Simulation summary

Rh(100) with adsorbed PF₂; r2SCAN+rVV10//rev-vdW-DF2 (remark: the same calculation in rev-vdW-DF2 missed its lab check); ΔEf (vs. HF(g), PH₃(g), H₂(g)): -3.44 eV
an O vacancy near the interface of nitrided SiO2 on 4H-SiC(11-20), 2.6 Å into the amorphous SiO2 from interface 1, at a site bonded to 2 Si, Fermi level at the VBM of 4H-SiC, against O2 molecules; HISS (remark: one site in one model; not checked against measurements); defect formation energy in charge state 0: 5.62 eV
CH₃O(ads) on CO-precovered Ru(0001) with a CO areal density of 9.8 × 10^14 cm⁻², surface cell area 1.02 nm²; r2SCAN+rVV10//rev-vdW-DF2 (remark: the same calculation in rev-vdW-DF2 missed its lab check on clean surfaces); ΔEf (vs. CH₄(g), H₂O(g), H₂(g)): 0.16 eV; coverage-induced change in adsorption energy from the clean surface (positive if weaker): -0.16 eV
Zr(CH3CH(CH2)CH3)Cp2Cl adsorbed on Al-terminated D023-ZrAl3(110); r2SCAN+rVV10//rev-vdW-DF2 (remark: the same calculation in rev-vdW-DF2 missed its lab check); formation energy taking Zr(s), CH₄(g), HCl(g) and H₂(g) as the reference states: 11.01 eV
AlH(CH3) adsorbed on Al/Ni-terminated NiAl(110) precovered with 1.2 iPr-dad per nm², 1.64 nm² cell, iPr-dad: 1,4-diisopropyl-1,4-diazabutadiene; RPBE//rev-vdW-DF2 (remark: the same calculation in rev-vdW-DF2 missed its lab check on clean surfaces); ΔEf vs. Al(s) and CH₄(g): 0.23 eV